brownmillerite Co₂Sr₂O₅ (space group Ima2, No. 46) | r2SCAN+U | density: 5.24 g/cm³ | states at Fermi level: 0.31 per eV per atom
Th3O4S2 (space group P4/nmm) | the Wannier-Mott model (on r2SCAN's masses and permittivity) (remark: by the Wannier-Mott model) | theoretical binding energy of the exciton that the optical gap counts: 0.11 eV